{"formula": "a Si dangling bond (backed by three Si) near the interface of SiO2 on Si(001)", "case": "0.7 Å into the Si from interface 2, total charge 0, reaction: Si-H + H2O → Si-OH + H2", "xc": "r²SCAN", "remark": "one path at one site in one model; not checked against measurements", "forward barrier [eV]": 1.65, "reverse barrier [eV]": 1.84, "reaction energy (final less initial state) [eV]": -0.19}
{"formula": "normally bonded Si-N pair near the polar-face 4H-SiC/nitrided SiO₂ interface", "case": "1.6 Å into the amorphous SiO2 from interface 1, the Si face, (0001), of 4H-SiC against nitrided SiO2, total charge 0, reaction: Si-N + HF → Si-F + H-N", "xc": "HISS", "remark": "one path at one site in one model; may include a change elsewhere in the stack; not checked against measurements", "forward barrier [eV]": 1.32, "reverse barrier [eV]": 1.48, "reaction energy (final less initial state) [eV]": -0.16}